Simulation summary

Q: What does PBEsol give for barium strontium calcium sulfide (BaSr2CaS4) in Cmmm, orthorhombic (remark: doubtful)?
A: The electron effective mass is 0.41 electron masses.

Q: What does TASK give for Cs3Bi3S3TeSe2 in Cm?
A: The electron effective mass is 0.27 electron masses.

Q: What does PBEsol give for Al2Ga3As3Sb2 in Cm, monoclinic?
A: The electron effective mass is 0.05 electron masses.

Q: What does PBEsol+D3(BJ) give for silver metaborate in C2/c, monoclinic?
A: The electron effective mass is 0.67 electron masses.

Task: estimate the r2SCAN result for K2SiF2Br2Cl2 in Fmmm, orthorhombic.
Answer: electron effective mass 0.58 electron masses

Task: estimate the r2SCAN+D3(BJ)-ATM result for a 2D form of tin platinum oxide (SnPt2O6) in C2/m, monoclinic (1 monolayer) (remark: doubtful).
Answer: electron effective mass 1.34 electron masses

Task: estimate the r2SCAN result for calcium lanthanum zirconium oxide (CaLa2ZrO6) in R-3, rhombohedral (remark: doubtful).
Answer: electron effective mass 3.51 electron masses

Q: What does vdW-DF-C09 give for sodium lithium manganese iodide (NaLiMnI4) in I-4, tetragonal (remark: doubtful)?
A: The electron effective mass is 5.90 electron masses.